First-principles data

transition-state theory on optB88-vdW//r2SCAN+rVV10 gives the reaction MoCl5 → MoCl4* + Cl* on clean Ru(10-10) (0.92 nm² cell, gas at 10 Pa) (remark: r2SCAN+rVV10 missed its lab check on sticking probabilities; r2SCAN+rVV10's magnetism here may be an artefact) a log kb (base 10, backward reaction, s⁻¹) at 250 °C of 4.9.